PET-OMAD-S (machine-learned potential) run on NaAsSTe [Pmm2, #25] finished: min. optical phonon freq. at Γ (imag. as negative) = -332.2 cm-1
SevenNet-0 (machine-learned potential) run on Zr4CP4 [I4/mmm] finished: min. optical phonon freq. at Γ (imag. as negative) = 29.90 cm-1
LDA run on rock salt lithium hydride, -2% [111] uniaxial strain finished: min. optical phonon freq. at Γ (imag. as negative) = 667.4 cm-1, mean clamped-ion dielectric constant = 5.055; vs expt.: unstrained LiH (Fm-3m): electronic permittivity = 3.6 (table mostly at 300 K)
vdW-DF-cx run on calcium thioaluminate [Fd-3m, #227] finished: min. optical phonon freq. at Γ (imag. as negative) = 116.2 cm-1
PET-OMat-S (machine-learned potential) run on rutile-type ruthenium dioxide, pressurized to 6 GPa finished: min. optical phonon freq. at Γ (imag. as negative) = 195.0 cm-1
PET-OMat-S (machine-learned potential) run on Fe2CoPd [P4/mmm], -4.5% biaxial strain in the (001) plane, other dimensions held finished: min. optical phonon freq. at Γ (imag. as negative) = 136.0 cm-1
rigid-ion Morse (force field) run on pyrite-type germanium dioxide finished: min. optical phonon freq. at Γ (imag. as negative) = 175.9 cm-1
MACE-MPA-0 (machine-learned potential) run on IrRuSi2 [Pmn21] finished: min. optical phonon freq. at Γ (imag. as negative) = 86.44 cm-1
r²SCAN run on ScSbSeTe2, sheet, +4% biaxial strain in its plane finished: min. optical phonon freq. at Γ (imag. as negative) = 31.71 cm-1
MACE-MPA-0 (machine-learned potential) run on TiTaB2 [R-3m, #166] finished: min. optical phonon freq. at Γ (imag. as negative) = 205.8 cm-1
PET-OMAD-S (machine-learned potential) run on MgScAlO4 [R3m], at 8 GPa finished: min. optical phonon freq. at Γ (imag. as negative) = 139.1 cm-1
PBE+D3(BJ) run on cinnabar (HgS) [P3221], -2.25% biaxial strain in the (10-10) plane, other dimensions held finished: min. optical phonon freq. at Γ (imag. as negative) = 35.99 cm-1
PBE run on MgScAgTl [F-43m] finished: min. optical phonon freq. at Γ (imag. as negative) = 77.44 cm-1
PET-MAD-S 1.6 (machine-learned potential) run on ordered W0.5Mo0.5O3 [P4mm, #99] finished: min. optical phonon freq. at Γ (imag. as negative) = -177.1 cm-1
PET-OMat-S (machine-learned potential) run on Sn3Ge7 [R3m] finished: min. optical phonon freq. at Γ (imag. as negative) = 29.30 cm-1
PBEsol run on epsilon-FeSi [P213], +2% biaxial strain in the (111) plane finished: min. optical phonon freq. at Γ (imag. as negative) = 202.0 cm-1
PBE run on chromium(III) chloride, atomically thin sheet, at the lattice parameters of CrBr3 finished: min. optical phonon freq. at Γ (imag. as negative) = 91.37 cm-1
PBE run on Hf2CN [P-3m1, #164] finished: min. optical phonon freq. at Γ (imag. as negative) = 131.4 cm-1
PBEsol run on YSc2InN4 [P4mm] finished: min. optical phonon freq. at Γ (imag. as negative) = 107.7 cm-1
PBEsol run on ordered Si0.25Ge0.75C [P-43m, #215] finished: min. optical phonon freq. at Γ (imag. as negative) = 212.0 cm-1, mean clamped-ion dielectric constant = 7.788, n_avg (long-wavelength limit, mean over directions) = 2.791, optical anisotropy Δn (ne − no) = 0.000
MACE-MPA-0 (machine-learned potential) run on Al2CoRu [P4/mmm, #123] finished: min. optical phonon freq. at Γ (imag. as negative) = 165.1 cm-1
MACE-MPA-0 (machine-learned potential) run on Ga2AlLaO6 [R3, #146] finished: min. optical phonon freq. at Γ (imag. as negative) = 111.3 cm-1
MACE-MPA-0 (machine-learned potential) run on 3C-silicon carbide [F-43m, #216], -2.4% [001] uniaxial strain finished: min. optical phonon freq. at Γ (imag. as negative) = 748.6 cm-1
PBEsol run on BiCu2Ag [F-43m, #216], at the lattice parameters of AgCu2Sn finished: min. optical phonon freq. at Γ (imag. as negative) = 101.0 cm-1